[HSE] orthorhombic aluminum gallium titanium oxide AlGaTiO₅ (space group Cmc2₁): calculated E_g = 4.80 eV
[DFT-LDA] orthorhombic calcium palladium antimonide CaPd₂Sb (space group Pnma), Ta at the Ca position (TaCa), site fraction 1/8 (remark: doubtful: it includes the strain energy of another functional's geometry): substitution energy E_sub = 3.01 eV
[GGA-PBEsol] orthorhombic CaSc₂SiN₄ (space group Cmcm), neutral N monovacancy (VN) (next to 4 Sc), supercell size: 48 atoms, reference: pure elements: energy of formation = 3.84 eV
[DFT-LDA] Cu2CdGeTe4 (space group I-42m), Ag substituting for Cu, 1 in 8 (remark: doubtful: it includes the strain energy of another functional's geometry): substitution energy E_sub = 0.22 eV
[DFT-LDA] rhombohedral Te₃As₄ (space group R3̄m), P at the As position (PAs) (3-fold site), site fraction 1/16 (remark: doubtful): density of states N(E) averaged over approximately E_F ± 0.4 eV = 0.238 states/eV per atom
[HSE] hexagonal Zr₆CoSn₂ intermetallic (space group P6̄2m), neutral Co on the Zr site (CoZr) (14-fold site), calculated in a cell of 27 atoms: electron spin polarization in an energy window around E_F = 7.44 %, total magnetization of the cell = 3.273 μ_B, largest single-site spin moment (m_max) = 2.087 μ_B
[r²SCAN] tetragonal LaYAgCu intermetallic (space group P4mm), (110) slab, 5.0 Å thick film: surface energy = 0.95 J m⁻²
[HSE] ytterbium copper antimonide YbCuSb₂, (100) film, thickness ≈ 13 Å, Lu substituted for the outermost Yb: work function = 4.32 eV
[GGA-PBEsol] Fe5Co3PtNi (space group P4mm), (110) surface, 7.7 Å film: surface energy = 2.57 J m⁻²
[LAK] rhombohedral chromium disulfide (space group R3m), sheet, 2-layer stack: electron affinity χ = 5.15 eV
[r²SCAN+D3(BJ)] ZnC (space group P-3m1) (remark: doubtful): density of states N(E) averaged over approximately E_F ± 0.4 eV = 0.177 states/eV per atom
[GGA-PBEsol] RbScTe2 (space group R-3m), (11-20) surface, 10.6 Å film: surface energy = 0.42 J m⁻²